Computed values

compound  case  theory  remark  EB(O 1s) (adsorbate-free surface E_vac = 0, calibrated to one experimental line) [eV]  oxygen 1s core-electron binding energy shift (ΔCEBE) from the same level in the substrate [eV]  O 1s initial-state shift vs. the substrate line [eV]  final-state (screening) contribution to the O 1s binding energy shift from the substrate line [eV]
low-cristobalite SiO₂ (101) facet terminated by single silanols at 4.9/nm²  surface O atom (bonded to Si, and to Si of the adsorbate; 0.4 Å below the adsorbate-free surface's top heavy atom) beside the adsorbed product of the step O-SiCl3* + NH3 → O-SiCl2(NH2)* + HCl (earlier: SiCl4 binds at O-H and loses Cl as HCl), coverage 0.61 per nm²  r2SCAN ΔSCF on r2SCAN+rVV10 geometries  its lab check passed, but had no case like this; the product may have lower forms  538.25  0.28  0.30  -0.02
amorphous HfO₂ with 6.7 OH groups/nm²  surface O atom (bonded to H and Hf, and to Hf of the adsorbate; level with the adsorbate-free surface's top heavy atom; one of 2 alike) beside reacted Hf(NMe2)4 (turned into C8H25HfN4 (with H from the slab, on Hf and O)), coverage 0.84 per nm²  r2SCAN ΔSCF on r2SCAN+rVV10 geometries  its lab check passed, but had no case like this; one small patch, and a learned potential made the glass; other products may be lower  536.29  1.94  0.95  0.99